Computed values

Within r2SCAN+rVV10, a 2D sheet of monoclinic MoTiSeTe3 [C2/m, monoclinic] (2-layer-thick film) is found to have a density of states within about 0.2 eV of the Fermi level of 0.621 states/eV per atom.

A (1 1 0) slab of tetragonal Zr4CN3 [P4/mmm, tetragonal] (slab thickness = 4.6 Å) was studied in r2SCAN+D3(BJ), where its density of states within about 0.2 eV of the Fermi level equals 0.454 states/eV per atom.

Within r²SCAN, a (0 1 0) slab of monoclinic Cu9Ag [C2/m, monoclinic] (slab thickness = 5.4 Å) (remark: doubtful) is found to have a density of states within about 0.2 eV of the Fermi level of 0.356 states/eV per atom.

Within PBEsol, a (1 0 0) slab of orthorhombic AlZnLa [Pnma, orthorhombic] (slab thickness = 11.5 Å) is found to have a density of states within about 0.2 eV of the Fermi level of 0.737 states/eV per atom.

A (110) film of LaY4Au5 (about 10 Å thick) was studied in PBEsol (remark: doubtful), where its density of states within about 0.2 eV of the Fermi level equals 0.897 states/eV per atom.

A (1 0 0) slab of tetragonal NiLaGeN [P4/nmm, tetragonal] (slab thickness = 7.6 Å) was studied in EV93, where its density of states within about 0.2 eV of the Fermi level equals 0.574 states/eV per atom.

Within HSE06, a (0 0 1) slab of tetragonal AlAg6 [I4/mmm, tetragonal] (slab thickness = 13.5 Å) is found to have a density of states within about 0.2 eV of the Fermi level of 0.167 states/eV per atom.

A (10-10) slab of hexagonal SnPd2Sc [P63/mmc, hexagonal] (slab thickness = 3.9 Å) was studied in r2SCAN+SOC, where its density of states within about 0.2 eV of the Fermi level equals 0.560 states/eV per atom.

Within LDA, tetragonal IrMnCaGe2 [I-4m2, tetragonal] is found to have a density of states within about 0.2 eV of the Fermi level of 0.369 states/eV per atom, a spin polarisation near the Fermi level of -8.53 % and a largest spin moment on one atom of 2.753 μB.

Within LDA, a (0 0 1) slab of orthorhombic CoHfGe [Pnma, orthorhombic] (slab thickness = 7.1 Å) is found to have a density of states within about 0.2 eV of the Fermi level of 0.746 states/eV per atom.

Within HSE06, a (10-10) slab of hexagonal Zn3PdY3Si2 [P-62m, hexagonal] (slab thickness = 5.9 Å) is found to have a density of states within about 0.2 eV of the Fermi level of 0.388 states/eV per atom.

Within r2SCAN+D3(BJ)+SOC, the (010) surface of HfTa2C2 [Immm] (8.6 Å film) is found to have a density of states within about 0.2 eV of the Fermi level of 0.345 states/eV per atom.

A (10-10) slab of trigonal Zn2Ni3Zr [P-3m1, trigonal] (slab thickness = 10.8 Å) was studied in r2SCAN+rVV10, where its density of states within about 0.2 eV of the Fermi level equals 0.610 states/eV per atom.

Within TM, cubic AlNiCoNb [F-43m, cubic] is found to have a density of states within about 0.2 eV of the Fermi level of 0.802 states/eV per atom, a mean Fermi velocity of 2.534 10⁵ m/s, a spin polarisation near the Fermi level of -55.01 % and a largest spin moment on one atom of 1.038 μB.

A (1 0 0) slab of tetragonal Ni2ZrSi2 [I4/mmm, tetragonal] (slab thickness = 9.3 Å) was studied in vdW-DF-cx, where its density of states within about 0.2 eV of the Fermi level equals 0.715 states/eV per atom.

A (1 1 0) slab of tetragonal Zn2Rh3Mo [P4/mmm, tetragonal] (slab thickness = 4.0 Å) was studied in HSE06, where its density of states within about 0.2 eV of the Fermi level equals 0.544 states/eV per atom.

Within PBEsol, a (11-20) slab of hexagonal Zr3O [P6322, hexagonal] (slab thickness = 11.2 Å) is found to have a density of states within about 0.2 eV of the Fermi level of 0.880 states/eV per atom.

Within r2SCAN+SOC, V8Ir [I4/mmm] is found to have a density of states within about 0.2 eV of the Fermi level of 1.093 states/eV per atom.

Within rev-vdW-DF2, a (0 0 1) slab of tetragonal RuGeSi [P4/nmm, tetragonal] (slab thickness = 10.7 Å) (remark: doubtful) is found to have a density of states within about 0.2 eV of the Fermi level of 0.325 states/eV per atom.

The (10-10) surface of Ba2Pt3Zn6 [P-62m] (6.8 Å film) was studied in r²SCAN, where its density of states within about 0.2 eV of the Fermi level equals 0.400 states/eV per atom.

The (100) surface of RhIr2Te6 [C2/m] (10.0 Å film) was studied in HISS, where its density of states within about 0.2 eV of the Fermi level equals 0.396 states/eV per atom.

Within r2SCAN+rVV10, the (100) surface of RuRhNi2 [I-4m2] (5.4 Å film) is found to have a density of states within about 0.2 eV of the Fermi level of 1.568 states/eV per atom.

A (1 0 0) slab of tetragonal GaIr2Ti [I4/mmm, tetragonal] (slab thickness = 8.1 Å) was studied in HSE06 (remark: doubtful), where its density of states within about 0.2 eV of the Fermi level equals 0.472 states/eV per atom.

The (110) surface of Ir4RhAl5 [P4/mmm] (6.3 Å film) was studied in HSE06 (remark: doubtful), where its density of states within about 0.2 eV of the Fermi level equals 0.266 states/eV per atom.

A (1 0 0) slab of tetragonal Al4RhIr3 [I4/mmm, tetragonal] (slab thickness = 8.4 Å) was studied in r²SCAN, where its density of states within about 0.2 eV of the Fermi level equals 0.397 states/eV per atom.

A (1 1 0) slab of tetragonal NiPtW [I4mm, tetragonal] (slab thickness = 9.6 Å) was studied in PBEsol, where its density of states within about 0.2 eV of the Fermi level equals 0.938 states/eV per atom.

A (1 1 0) slab of cubic CoRhHfSc [F-43m, cubic] (slab thickness = 8.9 Å) was studied in PBEsol, where its density of states within about 0.2 eV of the Fermi level equals 0.651 states/eV per atom and its largest spin moment on one atom equals 0.000 μB.

Within LDA, fcc Pt is found to have a density of states within about 0.2 eV of the Fermi level of 1.835 states/eV per atom and a mean Fermi velocity of 4.224 10⁵ m/s.

A (0 1 0) slab of monoclinic SnAg4Pd [C2/m, monoclinic] (slab thickness = 6.4 Å) was studied in HSE12s, where its density of states within about 0.2 eV of the Fermi level equals 0.312 states/eV per atom.

The (11-20) surface of LaPtPdIn [P-6m2] (9.2 Å film) was studied in r2SCAN+SOC, where its density of states within about 0.2 eV of the Fermi level equals 0.600 states/eV per atom.

Within r2SCAN+SOC, tetragonal Al5Y4La [P4/mmm, tetragonal] is found to have a density of states within about 0.2 eV of the Fermi level of 0.354 states/eV per atom.

tetragonal Al2Ru3Ta [P4/mmm, tetragonal] was studied in rVV10, where its density of states within about 0.2 eV of the Fermi level equals 0.364 states/eV per atom.